cubic Ag₃PSe₄ (space group P4̄3m) / AM05 / formation energy: 0.02 eV per atom
hexagonal ZrPtAl (space group P6̄2m) / r2SCAN meta-GGA (remark: doubtful: it relaxed to a cell whose proportions differ from the given one's by over 8%) / formation energy: -1.15 eV per atom
orthorhombic MnFe₅Al₃ (space group Fmm2) / DFT (PBEsol) (remark: doubtful) / formation energy: -0.24 eV per atom
monoclinic InGa₂As₂Sb (space group Cm) / r2SCAN meta-GGA / formation energy: -0.29 eV per atom
rhombohedral Ti₂Co₃Al (space group R3̄m) / HSE06 hybrid DFT / formation energy: -0.05 eV per atom
YInCu2O4 (space group R-3m), 2 + 2 superlattice / DFT (PBEsol) / formation energy: -1.79 eV per atom
monoclinic Li₂SrSnTeSe₃ (space group Cm) / r2SCAN meta-GGA / formation energy: -1.24 eV per atom
monoclinic ordered Ba₂MgSb₁.₅As₀.₅ (space group Cm) / PET-MAD-S 1.6 (machine-learned potential) / formation energy: -1.21 eV per atom
Rb2CdFCl3 (space group Immm) / DFT (PBEsol) / formation energy: -1.88 eV per atom
rhombohedral ordered YTe₀.₅S₀.₅ (space group R3̄m) / HSE06 hybrid DFT / formation energy: -1.89 eV per atom
orthorhombic SrZnO₂ (space group Pnma) / DFT-LDA (remark: doubtful: it includes the strain energy of another functional's geometry) / formation energy: -2.44 eV per atom
Ga3Al3N2As4 (space group P3m1) / revTPSS (remark: doubtful: it includes the strain energy of another functional's geometry) / formation energy: -0.19 eV per atom
cubic CdRuPdIn (space group F4̄3m) / DFT (PBEsol) / formation energy: -0.11 eV per atom
orthorhombic ordered InP₀.₇₅Sb₀.₂₅ (space group Pmm2) / HSE06 hybrid DFT / formation energy: -0.27 eV per atom
Mg3PtSi3Ge2 (space group P-62m) / PET-OMAD-S (machine-learned potential) / formation energy: -0.25 eV per atom
Ba3La (space group Fm-3m) / r2SCAN meta-GGA / formation energy: 0.15 eV per atom
trigonal Ru₄S₃OCl₄ (space group P3m1) / DFT-LDA (remark: doubtful: it includes the strain energy of another functional's geometry) / formation energy: -0.53 eV per atom
trigonal HfMoPtS₆ (space group P3m1) / HSE06 hybrid DFT (remark: doubtful: it includes the strain energy of another functional's geometry) / formation energy: -0.84 eV per atom
rhombohedral ordered Hg₀.₂Mg₀.₈Se₀.₄Te₀.₆ (space group R3m) / SevenNet-0 (machine-learned potential) / formation energy: -0.85 eV per atom
TiZrSnSe6 (space group R3) / DFT-LDA (remark: doubtful: it includes the strain energy of another functional's geometry) / formation energy: -0.86 eV per atom
orthorhombic ordered CoNiAs₀.₅P₀.₅ (space group Imma) / MACE-MPA-0 (machine-learned potential) / formation energy: -0.36 eV per atom
monoclinic Na₂TlInCl₄ (space group P2/m) / MACE-MPA-0 (machine-learned potential) / formation energy: -1.45 eV per atom
Mg2In (space group Pmmn) / r2SCAN+rVV10 (remark: doubtful: it includes the strain energy of another functional's geometry) / formation energy: -0.12 eV per atom
BaPdO3 (space group Pm-3m) / DFT (PBEsol) / formation energy: -1.40 eV per atom
monoclinic ordered Ag₂Si₀.₅Ge₀.₅Te₃ (space group Cm) / N12 / formation energy: -0.03 eV per atom
tetragonal ordered LiBeP₀.₅As₀.₅ (space group P4mm) / PET-OMAD-S (machine-learned potential) / formation energy: -0.54 eV per atom
tetragonal TiCo₂Ni (space group P4/mmm) / WC (remark: doubtful: it includes the strain energy of another functional's geometry) / formation energy: -0.36 eV per atom
CaIn2O4 (space group P21/m) / r2SCAN+D3(BJ) / formation energy: -2.21 eV per atom
WMoSi2C4 (space group P3m1) / r2SCAN meta-GGA / formation energy: 0.12 eV per atom
orthorhombic MoAl₂ (space group Cmmm) / SevenNet-l3i5 (machine-learned potential) / formation energy: -0.22 eV per atom
orthorhombic Hf₄AuZn (space group Cmmm) / DFT (PBEsol) / formation energy: -0.31 eV per atom
trigonal ordered Hg₀.₂₅Zn₀.₇₅Se₀.₂₅Te₀.₇₅ (space group P3m1) / MS0 / formation energy: -0.41 eV per atom